DFT results

When a Si–Si defect pair (Si(Hf)–Si(Hf)) in monoclinic HfO2 is calculated with PBE0, the pair binding energy (positive means attraction) for Si(Hf)^0 + Si(Hf)^+ -> (Si(Hf)-Si(Hf))^+ is 0.92 eV, the pair binding energy (positive means attraction) for Si(Hf)^0 + Si(Hf)^0 -> (Si(Hf)-Si(Hf))^0 is 0.69 eV and the pair binding energy (positive means attraction) for Si(Hf)^- + Si(Hf)^- -> (Si(Hf)-Si(Hf))^2- is 0.49 eV.
We ran DFT-r2SCAN on a S–vacancy defect pair (S(O)–V(Si)) in α-quartz SiO2 (remark: the host may rearrange around v_Si(-2)) and found that its pair binding energy (positive means attraction) for S(O)^0 + V(Si)^2- -> (S(O)-V(Si))^2- is 4.40 eV.
When an Al–Sc defect pair (Al(Zr)–Sc(Zr)) in monoclinic ZrO2 (P2_1/c, No. 14) is calculated with DFT-HSE06 (remark: the host may rearrange around Al_Zr–Sc_Zr(0)), the pair binding energy (positive means attraction) for neutral pair from neutral constituents is 1.13 eV.
When N on O's site next to Zn on Ga's site in β-Ga2O3 (C2/m) is calculated with DFT-HSE06 (remark: N_O–Zn_Ga(+6) is lower with its parts further apart; N_O–Zn_Ga(+6) may not be converged), the pair binding energy (positive means attraction) for Fermi level at the host's own trapped hole's level is 1.28 eV.